{"formula": "SrYO", "sg": "C2/m", "case": "(001) surface, 7.8 Å film", "xc": "HISS", "density of states within about 0.2 eV of the Fermi energy [states/eV per atom]": 0.557}
{"formula": "CaMg4Pd2", "sg": "P42/mnm", "case": "(001) surface, 4.4 Å film", "xc": "DFT-PBEsol", "remark": "doubtful", "density of states within about 0.2 eV of the Fermi energy [states/eV per atom]": 0.470}
{"formula": "In3RuY2 (10-10)", "sg": "P6_3/mmc", "case": "10.0 Å film", "xc": "DFT-PBEsol", "density of states within about 0.2 eV of the Fermi energy [states/eV per atom]": 0.775}
{"formula": "In2Ni2Sr", "case": "(001) film, about 10 Å thick (on the ordered crystal's own axes)", "xc": "mBEEF", "density of states within about 0.2 eV of the Fermi energy [states/eV per atom]": 0.729}
{"formula": "ZnZrSc2", "case": "(110) film, about 9 Å thick (on the ordered crystal's own axes)", "xc": "DFT (r2SCAN)", "density of states within about 0.2 eV of the Fermi energy [states/eV per atom]": 0.774}
{"formula": "Cr8Mo", "case": "(101) film, about 8 Å thick ({310} on the underlying cubic axes), with V for the outermost Cr", "xc": "DFT (r2SCAN)", "density of states within about 0.2 eV of the Fermi energy [states/eV per atom]": 0.810}
{"formula": "ordered Ba0.75Ca0.25", "case": "(110) film, about 14 Å thick, with Eu for the outermost Ba", "xc": "DFT (r2SCAN)", "density of states within about 0.2 eV of the Fermi energy [states/eV per atom]": 1.044, "spin polarization P close to the Fermi level [%]": 11.45, "largest on-site spin moment [μB]": 7.541}
{"formula": "La2AsSe (110)", "sg": "P4/mmm", "case": "12.1 Å film", "xc": "hybrid DFT (HSE06)", "remark": "doubtful", "density of states within about 0.2 eV of the Fermi energy [states/eV per atom]": 0.254}
{"formula": "MgAg2TeSe4", "sg": "Imma", "case": "(110) surface, 13.9 Å film", "xc": "DFT (r2SCAN)", "density of states within about 0.2 eV of the Fermi energy [states/eV per atom]": 0.358}
{"formula": "HgPd (001)", "sg": "P2_13", "case": "7.8 Å film", "xc": "HSEsol+SOC", "density of states within about 0.2 eV of the Fermi energy [states/eV per atom]": 0.287}
{"formula": "CaLa4N4", "sg": "I4/m", "case": "(101) surface, 8.9 Å film", "xc": "DFT-PBEsol", "density of states within about 0.2 eV of the Fermi energy [states/eV per atom]": 0.610}
{"formula": "Cu2Ni3Co (0001)", "sg": "P-3m1", "case": "12.2 Å film", "xc": "DFT-PBEsol", "density of states within about 0.2 eV of the Fermi energy [states/eV per atom]": 1.233, "spin polarization P close to the Fermi level [%]": -72.92, "largest on-site spin moment [μB]": 1.780}
{"formula": "AlRu4Ta3 (110)", "sg": "P4/mmm", "case": "4.3 Å film", "xc": "r2SCAN+SOC", "density of states within about 0.2 eV of the Fermi energy [states/eV per atom]": 0.669}
{"formula": "alpha-Sr2VO4", "sg": "I4/mmm", "case": "(100) surface, 7.6 Å film", "xc": "vdW-DF", "density of states within about 0.2 eV of the Fermi energy [states/eV per atom]": 0.250, "spin polarization P close to the Fermi level [%]": 74.14, "largest on-site spin moment [μB]": 1.239}
{"formula": "CaYPt4Sn2", "sg": "P-6m2", "case": "(11-20) surface, 11.3 Å film", "xc": "HISS", "density of states within about 0.2 eV of the Fermi energy [states/eV per atom]": 0.393}
{"formula": "SnLa5Te4", "sg": "I4/m", "xc": "DFT (r2SCAN)", "density of states within about 0.2 eV of the Fermi energy [states/eV per atom]": 0.563}